rock-salt AlN co-doped with 8.33 at.% Ca and 4.17 at.% V (cation basis), stress-free, one quasi-random Al42Ca4V2N48 cell
functional: r2SCAN+rVV10
ECN of Al: 5.8
mean Al bond length: 2.036 Å
ECN of V: 5.1
mean V bond length: 1.955 Å
ECN of Ca: 6.0
mean Ca bond length: 2.224 Å

Ga/Y co-substituted wurtzite AlN with cation-site fractions of 12.5% Ga and 12.5% Y, stress-free, one quasi-random Al36Ga6Y6N48 cell
functional: r2SCAN+rVV10
ECN of Al: 4.0
mean Al bond length: 1.903 Å
ECN of Y: 4.0
mean Y bond length: 2.187 Å
ECN of Ga: 4.0
mean Ga bond length: 1.967 Å